1. Rb$_2$ZnSi$_2$O$_6$ [C222$_1$]: r²SCAN with spin–orbit coupling valence-band spin splitting 0.00 meV, magnitude of the conduction-band spin splitting 0.00 meV
2. Na$_3$Cd$_2$SbO$_6$ [C2/m]: r²SCAN with spin–orbit coupling valence-band spin splitting 0.00 meV, valence-band spin-splitting strength α$_v$ 0.00 eV Å, magnitude of the conduction-band spin splitting 0.00 meV, spin-splitting coefficient α$_{CB}$ 0.00 eV Å
3. Sr3AcSb2N [Immm]: r²SCAN with spin–orbit coupling valence-band spin splitting 0.00 meV, valence-band spin-splitting strength α$_v$ 0.00 eV Å, magnitude of the conduction-band spin splitting 0.00 meV, spin-splitting coefficient α$_{CB}$ 0.00 eV Å
4. Re$_4$Si$_7$ [Cm]: r²SCAN with spin–orbit coupling valence-band spin splitting 26 meV, valence-band spin-splitting strength α$_v$ 0.50 eV Å, magnitude of the conduction-band spin splitting 51 meV
5. C$_8$H$_6$O$_2$N$_2$S$_4$ [P$\bar{1}$]: r²SCAN with spin–orbit coupling valence-band spin splitting 0.00 meV, valence-band spin-splitting strength α$_v$ 0.00 eV Å, magnitude of the conduction-band spin splitting 0.00 meV, spin-splitting coefficient α$_{CB}$ 0.00 eV Å
6. Ba$_2$Ca$_2$Sb$_2$Se [I4/mmm]: r²SCAN with spin–orbit coupling valence-band spin splitting 0.00 meV, valence-band spin-splitting strength α$_v$ 0.00 eV Å, magnitude of the conduction-band spin splitting 0.00 meV, spin-splitting coefficient α$_{CB}$ 0.00 eV Å
7. BiInSe$_2$ [R3m]: r²SCAN with spin–orbit coupling valence-band spin splitting 200 meV, valence-band spin-splitting strength α$_v$ 1.1 eV Å, magnitude of the conduction-band spin splitting 410 meV, spin-splitting coefficient α$_{CB}$ 2.6 eV Å
8. K2NaAlSb2 [Ibam]: r²SCAN with spin–orbit coupling valence-band spin splitting 0.00 meV, valence-band spin-splitting strength α$_v$ 0.00 eV Å, magnitude of the conduction-band spin splitting 0.00 meV, spin-splitting coefficient α$_{CB}$ 0.00 eV Å